DFT results

[PBEsol] tetragonal Ti₂ZrHfN₄ [P4mm]: single-crystal elastic constant C33 = 577.9 GPa, single-crystal elastic constant C44 = 137.7 GPa, Poisson's ratio νH in the Hill approximation = 0.238, polycrystalline longitudinal sound velocity = 7.816 km s⁻¹, S-wave velocity of the polycrystalline material = 4.583 km s⁻¹, Debye characteristic temperature from elastic data = 689.0 K
[PBEsol] Fe2Co4SiGe3 [Pmm2]: electronic density of states near the Fermi level (within about 0.4 eV) = 0.834 states/eV per atom, spin polarization near the Fermi level = -29.36 %, maximum local spin moment = 2.202 μ_B, ΔH_mix relative to FeCo₂Ge₂ (Pmma) and FeCo₂Si₂ (Pmma) = 3.457 meV/atom
[optB88-vdW] Hf6CN2 [P-31m], neutral C interstitial, 27-atom cell: electronic density of states near the Fermi level (within about 0.4 eV) = 0.565 states/eV per atom
[PET-OMat-S (machine-learned potential)] HfAlC2 [P4/mmm] (remark: without LO-TO splitting): highest Γ-point phonon frequency = 688 cm⁻¹
[HSE06] orthorhombic Zn₃HgSTe₃ [Amm2]: E_form = -0.6 eV per atom
[HSE06] tetragonal K₄RbCsO₂Cl₂ [P4/m]: cell volume per atom = 30 Å^3/atom
[PBEsol] OsKOBr₄, Ba-for-K substitution in a sheet, 1 out of 4: electronic density of states near the Fermi level (within about 0.4 eV) = 0.691 states/eV per atom, maximum local spin moment = 0.000 μ_B
[PET-OMat-S (machine-learned potential)] Nb5Mo4Al [P4/mmm]: single-crystal elastic constant C44 = 43.13 GPa, Poisson's ratio νH in the Hill approximation = 0.362, polycrystalline longitudinal sound velocity = 5.562 km s⁻¹, S-wave velocity of the polycrystalline material = 2.588 km s⁻¹, Debye characteristic temperature from elastic data = 337.6 K